[HSE06] Ag2CuNTe4 (space group I-42m) (remark: doubtful: it includes the strain energy of another functional's geometry): relative energy vs. I-4 ordering = 92.92 meV/atom
[r2SCAN] BaMoBiO6 (barium molybdenum bismuth oxide) (space group P312, no. 149), lattice fixed to that of BaMoSbO6: mean nearest-neighbour distance = 2.029 Å, average nearest-neighbor distance at the 6-coordinate Bi site = 2.139 Å